Calculations on Al on Hf's site next to Al on Hf's site in monoclinic HfO2 (space group P21/c) (net spin 1 μB at charge +1 and 0 μB at charge 0) with DD-r2SCAN (remark: the same atoms are lower as another defect; such values missed their lab check) yield an effective phonon frequency ħΩ for charge state +1 in the +1/0 configuration coordinate diagram of 29 meV, a relaxation energy in charge state 0, from the equilibrium geometry of charge state +1 of 1.56 eV, a S (q = 0, from the q = +1 geometry) of 48, an effective phonon frequency ħΩ for charge state 0 in the +1/0 configuration coordinate diagram of 29 meV and a luminescence band width at 0 K for capture of an electron by the defect with charge +1 of 0.58 eV.

With r2SCAN+rVV10, we obtain for the reaction Al-O + NH3 → Al-NH2 + H-O of one molecule with one Al-O bond in amorphous Al3O3N (at one 1.77 Å bond picked as typical, with the attacked Al bonded to 3 O and 1 N, and the leaving O to 3 Al at angles of 112° and 114° to the bond, at the transition state) (remark: a learned potential made the glass; other bonds change too; the attacked bond doesn't fully break; a higher saddle may lie on the way) an imaginary-mode wavenumber with the rest of the host held rigid of 701 1/cm, an Al–O distance (attacked atom to leaving atom) of 1.89 Å, a r(Al_attacked–N_molecule) of 1.98 Å, a separation of the migrating hydrogen from the molecule-derived nitrogen of 2.79 Å and a leaving O–transferred H separation of 0.97 Å.